Crystal; Case; Theory; Remark; 200 °C forward rate constant, log10(k/s⁻¹); 300 °C forward rate constant, log10(k/s⁻¹); 400 °C forward rate constant, log10(k/s⁻¹)
reaction Ir(CH2CHCHCH2)(Cp)* → Ir(cyclo[CCHCHCHCH])(CH2CHCHCH2)* + H* on Ir(111) precovered with 1.9 (Cp) per nm²; 1.61 nm² cell; harmonic transition-state theory on rev-vdW-DF2; "this method missed its lab check on clean surfaces' barriers; the layer has a lower arrangement that the search missed; may be too fast, as any rise to the separated fragments isn't counted"; 11.0; 11.3; 11.6
dissociation of adsorbed SiH₄ into adsorbed SiH₃ and H on F-precovered Rh(111) (11.9 F atoms per nm²); 1.01 nm² cell; harmonic transition-state theory on RPBE//rev-vdW-DF2; it may split as it lands; -0.2; 1.9; 3.4